reaction MoH2(Cp)* → MoH(Cp)* + H* on Mo(110); optB88-vdW//rev-vdW-DF2 (remark: the same calculation in rev-vdW-DF2 missed its lab check); activation energy (Ea) relative to the adsorbed reactant state 0.36 eV